Calculated properties

According to vdW-DF-C09, CdIrAl2 [Cmcm] (remark: doubtful: it includes the strain energy of another functional's geometry) has a formation energy of -0.38 eV per atom.
According to r2SCAN, ordered Ta$_{0.25}$Nb$_{0.75}$O$_2$ [Immm, no. 71] has a lattice constant a of 5.927 Å, a lattice constant b of 6.853 Å, a lattice constant c of 6.987 Å, a density of 6.877 g/cm³, a mean distance to the nearest neighbour of 1.988 Å and a shortest distance between two atoms of 1.954 Å.
According to HSE06, Ca2Rh3Pt [R-3m] has a density of states within about 0.4 eV of the Fermi level of 0.507 states/eV per atom.
According to BEEF-vdW, the (11$\bar{2}$0) face of AlGaIrCa [R3m, no. 160] (12.8 Å slab) has a density of states within about 0.2 eV of the Fermi level of 0.473 states/eV per atom.
At the PBEsol level, the (10$\bar{1}$0) face of Ni$_2$CoRu [R$\bar{3}$m, no. 166] (5.9 Å slab) shows a mean distance to the nearest neighbour of 2.418 Å, a distance between the film's outermost nuclei of 5.115 Å and a shortest distance between two atoms of 2.347 Å.
According to PBEsol, a neutral vacant Nb site ($\mathrm{Va_{Nb}}$) (next to 6 Mo and 2 Nb) in Mo$_2$WNb$_3$ [Cmmm, no. 65] (pure-element reservoirs, 24-atom supercell) has a formation energy of 4.13 eV.
At the r2SCAN level, As on the Te site ($\mathrm{As_{Te}}$) (site 2 of 3) in ordered PbSe$_{0.5}$Te$_{0.5}$ [Pm, no. 6] (sublattice concentration 1/6) shows a lattice constant a of 6.378 Å, a lattice constant b of 6.289 Å, a lattice constant c of 10.02 Å, a mean distance from the doped site to its 6 nearest neighbours of 3.035 Å and a change in volume per atom of -3.334 %.
According to r²SCAN+SOC, Al$_5$NiRu$_5$Nb [I$\bar{4}$m2, no. 119] has a density of states within about 0.4 eV of the Fermi level of 0.425 states/eV per atom.